r2SCAN+rVV10 gives the reaction Y-O + HF → Y-F + H-O of one molecule with one Y-O bond in Y2O3 (amorphous) (post-reaction structure, one 2.32 Å bond selected for a low transition state, 6 O on the attacked Y, 3 Y on the leaving O, angles to that bond at O of 96° and 131°) (remark: a learned potential made the glass; other bonds change too; the molecule falls apart with no barrier) a Bader effective charge of the Y being attacked of 2.19 e, a Bader charge of the leaving oxygen of -1.44 e, a Bader charge of the fluorine from the molecule of -0.84 e and a QTAIM charge of the transferred H atom of 0.66 e.
r2SCAN+rVV10 predicts that the reaction Y-O + H2O → Y-OH + H-O of one molecule with one Y-O bond in Y2Si2O7 (amorphous) (at one 2.37 Å bond picked as typical, with the attacked Y bonded to 7 O, and the leaving O to 1 Si and 2 Y at angles of 87° and 129° to the bond, at the transition state) (remark: a learned potential made the glass; other bonds change too; the attacked bond doesn't fully break) has a Bader effective charge of the Y being attacked of 2.29 e, a Bader charge of the leaving oxygen of -1.52 e, a Bader charge of the oxygen from the molecule of -1.36 e and a QTAIM charge of the transferred H atom of 0.63 e.